Calculated properties

NH3-assisted hydrolysis of the Si–O bond in the SiO2 cluster model SiF3-OSiH3 in aqueous solution, 3 further explicit waters, etchant at 1 mol/L, associative path by PBE0-D3(BJ)/SMD//B3LYP-D4 (remark: this method missed its lab check; in ωB97M-V/SMD it lies below a neighboring minimum, so is no barrier from that side) → TS2 free energy vs. free reactants (2 H transfers, 25 °C) -0.9 kJ mol⁻¹, ΔG of TS5 (Si–O cleavage) vs. separated reactants at 25 °C 9.5 kJ mol⁻¹
wet-etch step in which aqueous H2F3⁻ breaks the Si-Ge bond of the SiGe cluster model SiH2(GeH3)-GeH3, 3 further explicit waters, etchant at 1 mol/L, associative path by PBE0-D3(BJ)/SMD//B3LYP-D4 (remark: this method missed its lab check; no saddle was found, so a constrained structure stands in for it) → Gibbs free energy change ΔG on going from the separated reactants to the second TS (Si–Ge scission) at 25 °C 97.9 kJ mol⁻¹